{"compound": "crystalline V/a-Al2O3 stack, with 2 O/nm² at the interface", "method": "r2SCAN", "remark": "a learned potential made the glass; this method failed its lab check", "effective gate work function φm,eff [eV]": 3.817}
{"compound": "crystalline AlV/a-HfSiO4 stack, with 2 O/nm² at the interface", "method": "r2SCAN", "remark": "a learned potential made the glass; this method failed its lab check", "effective gate work function φm,eff [eV]": 4.218}
{"compound": "ScTi/a-HfO2 stack", "method": "r2SCAN", "remark": "a learned potential made the glass; this method failed a lab check: effective work function on HfO₂", "effective gate work function φm,eff [eV]": 3.349}
{"compound": "crystalline CdPt on amorphous HfO2", "method": "r2SCAN", "remark": "a learned potential made the glass; this method failed its lab check", "effective gate work function φm,eff [eV]": 4.669}
{"compound": "crystalline TiW on amorphous HfO2 with 2 O/nm² between them", "method": "r2SCAN", "remark": "a learned potential made the glass; this method failed its lab check", "effective gate work function φm,eff [eV]": 3.820}
{"compound": "IrTa on amorphous ZrO2", "method": "r2SCAN", "remark": "a learned potential made the glass; this method failed a lab check: effective work function on HfO₂", "effective gate work function φm,eff [eV]": 4.104}
{"compound": "crystalline Ta3ZrC4 on amorphous ZrO2 with 2 O/nm² between them", "method": "r2SCAN", "remark": "a learned potential made the glass; this method failed its lab check", "effective gate work function φm,eff [eV]": 4.429}
{"compound": "crystalline Al/a-Al2O3 stack, with 2 O/nm² at the interface", "method": "r2SCAN", "remark": "a learned potential made the glass; this method failed its lab check", "effective gate work function φm,eff [eV]": 3.442}
{"compound": "crystalline Ru3Ag/a-ZrO2 stack", "method": "r2SCAN", "remark": "a learned potential made the glass; this method failed its lab check", "effective gate work function φm,eff [eV]": 4.531}
{"compound": "Zr3Pt/a-HfO2 stack", "method": "r2SCAN", "remark": "a learned potential made the glass; this method failed a lab check: effective work function on HfO₂", "effective gate work function φm,eff [eV]": 3.475}
{"compound": "crystalline Pt3Ti/a-ZrO2 stack, with 4.5 O/nm² at the interface", "method": "r2SCAN", "remark": "a learned potential made the glass; this method failed its lab check", "effective gate work function φm,eff [eV]": 4.998}
{"compound": "crystalline WZrC2/a-Al2O3 stack, with 4.5 O/nm² at the interface", "method": "r2SCAN", "remark": "a learned potential made the glass; this method failed its lab check", "effective gate work function φm,eff [eV]": 4.172}
{"compound": "Mo3Ta/a-ZrO2 stack", "method": "r2SCAN", "remark": "a learned potential made the glass; this method failed a lab check: effective work function on HfO₂", "effective gate work function φm,eff [eV]": 4.011}
{"compound": "Cr3Lu/a-HfO2 stack", "method": "r2SCAN", "remark": "a learned potential made the glass; this method failed a lab check: effective work function on HfO₂", "effective gate work function φm,eff [eV]": 3.407}
{"compound": "crystalline AuMo/a-HfO2 stack, with 2 O/nm² at the interface", "method": "r2SCAN", "remark": "a learned potential made the glass; this method failed its lab check", "effective gate work function φm,eff [eV]": 4.614}
{"compound": "crystalline NbC/a-HfO2 stack", "method": "r2SCAN", "remark": "a learned potential made the glass; this method failed its lab check", "effective gate work function φm,eff [eV]": 4.048}
{"compound": "Ni3Pt/a-Al2O3 stack", "method": "r2SCAN", "remark": "a learned potential made the glass; this method failed a lab check: effective work function on HfO₂", "effective gate work function φm,eff [eV]": 4.676}
{"compound": "Nb3Ru/a-HfO2 stack", "method": "r2SCAN", "remark": "a learned potential made the glass; this method failed a lab check: effective work function on HfO₂", "effective gate work function φm,eff [eV]": 3.820}
{"compound": "MgRu/a-HfO2 stack", "method": "r2SCAN", "remark": "a learned potential made the glass; this method failed a lab check: effective work function on HfO₂", "effective gate work function φm,eff [eV]": 3.351}
{"compound": "IrSi on amorphous Al2O3", "method": "r2SCAN", "remark": "a learned potential made the glass; this method failed a lab check: effective work function on HfO₂", "effective gate work function φm,eff [eV]": 4.390}
{"compound": "crystalline VZrN2 on amorphous HfSiO4", "method": "r2SCAN", "remark": "a learned potential made the glass; this method failed its lab check", "effective gate work function φm,eff [eV]": 3.803}
{"compound": "crystalline Nb3AlN4/a-ZrO2 stack, with 2 O/nm² at the interface", "method": "r2SCAN", "remark": "a learned potential made the glass; this method failed its lab check", "effective gate work function φm,eff [eV]": 4.086}
{"compound": "crystalline Ti3Tl on amorphous ZrO2", "method": "r2SCAN", "remark": "a learned potential made the glass; this method failed its lab check", "effective gate work function φm,eff [eV]": 3.544}
{"compound": "BiMg on amorphous HfO2", "method": "r2SCAN", "remark": "a learned potential made the glass; this method failed a lab check: effective work function on HfO₂", "effective gate work function φm,eff [eV]": 3.404}
{"compound": "crystalline Hf3TaN4 on amorphous Al2O3 with 2 O/nm² between them", "method": "r2SCAN", "remark": "a learned potential made the glass; this method failed its lab check", "effective gate work function φm,eff [eV]": 3.778}
{"compound": "BiPd/a-HfO2 stack", "method": "r2SCAN", "remark": "a learned potential made the glass; this method failed a lab check: effective work function on HfO₂", "effective gate work function φm,eff [eV]": 4.416}
{"compound": "crystalline Ir3Ru/a-Al2O3 stack", "method": "r2SCAN", "remark": "a learned potential made the glass; this method failed its lab check", "effective gate work function φm,eff [eV]": 5.283}
{"compound": "crystalline Zr3MoN4/a-ZrO2 stack, with 2 O/nm² at the interface", "method": "r2SCAN", "remark": "a learned potential made the glass; this method failed its lab check", "effective gate work function φm,eff [eV]": 3.932}
{"compound": "Ru3Zr/a-HfO2 stack", "method": "r2SCAN", "remark": "a learned potential made the glass; this method failed a lab check: effective work function on HfO₂", "effective gate work function φm,eff [eV]": 3.974}
{"compound": "Ir3Si/a-HfSiO4 stack", "method": "r2SCAN", "remark": "a learned potential made the glass; this method failed a lab check: effective work function on HfO₂", "effective gate work function φm,eff [eV]": 4.915}
{"compound": "crystalline TaZrC2/a-Al2O3 stack, with 7 O/nm² at the interface", "method": "r2SCAN", "remark": "a learned potential made the glass; this method failed its lab check", "effective gate work function φm,eff [eV]": 4.487}
{"compound": "Ni/a-HfO2 stack", "method": "r2SCAN", "remark": "a learned potential made the glass; this method failed a lab check: effective work function on HfO₂", "effective gate work function φm,eff [eV]": 4.213}